| Compound | Symmetry | System | Method | Remark | Calculated minimum vertical band gap [eV] | experimental value |
|---|---|---|---|---|---|---|
| tellurium (Te) | P4$_1$, no. 76 | - | HSE12s | - | 1.016 | Te (P3121): band gap = 0.33 eV (0 K) |
| WK$_4$O$_5$ | I4, no. 79 | +2% (110) biaxial strain, out-of-plane dimension fixed | r²SCAN-L | - | 3.197 | - |
| Sc$_2$STe$_2$ | R$\bar{3}$m, no. 166 | - | r²SCAN+rVV10 | doubtful: the gap is so narrow that the bands may be crossed or inverted | 1.067 | - |
| GaSc$_2$Y$_3$N$_6$ | Pmm2, no. 25 | - | TPSSh | - | 0.996 | - |